First-principles data

DFT-r2SCAN predicts that an O atom (bonded to 1 In, 1 Ga and 1 Zn; to 1 In, 1 Ga and 2 Zn without the defect; 1.93 Å from the defect) at interstitial H (charge -1; as a hydroxyl; nearest metals Ga at 2.4 Å, Ga at 2.5 Å, Zn at 2.5 Å, Ga at 2.6 Å and In at 2.7 Å) in InGaZnO4 quenched into the amorphous state at 3 K ps⁻¹ (remark: such values missed their lab check; a learned potential made the glass; metals trap two of the electrons, and in HSE06 such forms are almost never as stable as charge +1; includes a lasting rearrangement of the glass) has a quadrupole coupling C_Q of ¹⁷O of -3.67 MHz and a field-gradient asymmetry η of 0.83.